With HSE, we obtain for Cs₄IBr₃ (space group Pm-3m) a calculated direct gap E_g^dir of 5.19 eV.

Calculations on BaSrI₄ (space group I4₁/amd) with HSEsol yield a calculated direct gap E_g^dir of 3.99 eV, a calculated band-gap energy (incl. SOC) of 3.94 eV, a density of 4.66 g/cm³ and a decomposition energy (negative if stable) of 28 meV per atom.